- GaN(0001), with three F for every four top Ga atoms, surface Ga atom (bonded to 3 N and F; 1.8 Å below the surface's top heavy atom; one of 6 alike): r2SCAN ΔSCF on r2SCAN+rVV10 geometries (remark: its lab check passed, but had no case like this; the slab has an unscreened polarization field) final-state contribution to the Ga 2p3/2 core-level shift relative to the substrate peak 0.44 eV